We ran r²SCAN+U+rVV10 on K₃Cu₂Br₂Cl₅ (space group I4/mmm, #139) and found that its formation energy is -1.40 eV per atom.
When C₁₆H₁₅N₃O₂S (space group P-1, #2) is calculated with r²SCAN+rVV10, the formation energy is -0.07 eV per atom.
When thallium neptunium oxide (Tl₃NpO₆) (space group Fm-3m, #225) is calculated with DFT (r2SCAN), the formation energy is -1.62 eV per atom.
We ran r²SCAN+U on K2CoO2 (space group P21/c) and found that its formation energy is -1.36 eV per atom.
When C₁₆H₂₈N₁₀NiO₁₀ (space group P-1, #2) is calculated with r²SCAN+rVV10, the formation energy is -0.41 eV per atom.
We ran r²SCAN+rVV10 on C₁₀H₁₆O₅ (space group P1, #1) and found that its formation energy is -0.39 eV per atom.
We ran DFT (r2SCAN) on the Hf-Al compound Hf₃Al₇ (space group C2/m, #12) and found that its formation energy is -0.44 eV per atom.
We ran DFT (r2SCAN) on zirconium carbide (Zr₄C₃) (space group C2/m, #12) and found that its formation energy is -0.93 eV per atom.